First-principles data

## NH₃_ads on molybdenum (321)
rev-vdW-DF2 results
shortest N–Mo bond length between adsorbate and surface: 2.29 Å
largest N-H bond length inside the adsorbate: 1.03 Å